tetragonal AgGaS2(110) surface, d_slab = 8.2 Å | r2SCAN+D4 | surface energy 0.58 J/m2
ordered Ge0.5Si0.5O2(110) surface (I4_1md), d_slab = 8.6 Å | GGA-PBEsol | computed band gap 3.00 eV
AlCo3 (Pm-3m) | GGA-PBEsol | magnetic moment 0.97 μB/atom
Mn2As(100) surface (P4/nmm), d_slab = 8.9 Å | GGA-PBEsol | density of states within about 0.2 eV of the Fermi level 0.777 states/eV per atom | spin polarisation near the Fermi level -20.41 % | largest spin moment on one atom 2.942 μB
InGa3Sb4 (P-43m) | DFT-LDA | formation energy -0.13 eV/atom
Rh, substitutional Au atom, site fraction 1/27 | GGA-PBE (remark: doubtful: it includes the strain energy of another functional's geometry) | substitution energy 0.69 eV
MgAl(11-20) surface (R-3m), d_slab = 9.2 Å | r²SCAN | work function 3.55 eV
MoPtNi (Imm2) | r²SCAN | density of states within about 0.2 eV of the Fermi level 0.625 states/eV per atom | mean Fermi velocity 4.451 10⁵ m/s
ZrTa2Si6(001) surface (C222), d_slab = 20.1 Å | r²SCAN | work function 4.11 eV
Hf4NbC3N2 (Imm2) | PET-MAD-S 1.6 (machine-learned potential) | volume 11.9 Å³/atom
Mo2S2SeTe (P3m1), neutral Se-on-Mo antisite (next to 3 S and 3 Te), 24-atom cell, from the pure elements | GGA-PBEsol (remark: doubtful: it includes the strain energy of another functional's geometry) | formation energy 4.10 eV
SnSSe (P3m1), Bi dopant on a Se site, biaxial ε∥ = -1.2% on (0001), doping level 1/9 | PET-OMat-S+D3(BJ) (machine-learned potential) | substitution energy 1.61 eV
AuCuSn2 (R3), neutral Cu vacancy (site 3 of 3), 24-atom cell, from the pure elements | SCAN (remark: doubtful: it includes the strain energy of another functional's geometry) | formation energy 0.48 eV
Ca3MgTe8 (R-3) | SevenNet-0 (machine-learned potential) | shear modulus (Hill average) 3.60 GPa | Young's modulus (Hill average) 10.42 GPa | highest zone-centre vibration of the computed cell 190.8 cm⁻¹ | energy of mixing from MgTe2 and CaTe2 in the Pa-3 structure 0.944 meV/atom | Poisson's ratio (Hill average) 0.448 | longitudinal speed of sound in a polycrystal 2.863 km/s
MgCuO2 (P2_1/m), Ga dopant on a Cu site (site 2 of 2), site fraction 1/8 | MS2 (remark: doubtful: it includes the strain energy of another functional's geometry) | substitution energy -2.67 eV
MgZn2Te3 (Cm), neutral Te monovacancy (site 1 of 6), 36 atoms per supercell, pure elements as reference | optB88-vdW (remark: doubtful: it includes the strain energy of another functional's geometry) | formation energy 2.95 eV